We ran RPBE ΔSCF on r2SCAN+rVV10 geometries on a surface W atom (bonded to H and 10 W, and to N of the adsorbate; 0.1 Å above the adsorbate-free surface's top heavy atom) beside the adsorbed product of the step N2H4 → NHNH2* + H* (N2H4 dissociates at a bond to H) on clean W(110) (coverage = 0.88/nm2) (remark: its lab check passed, but had no case like this; the product may have lower forms) and found that its E_B(W 4f7/2) (E_F = 0, calibrated to one experimental line) is 31.36 eV and its ΔBE(W 4f7/2) vs. the substrate peak is -0.03 eV.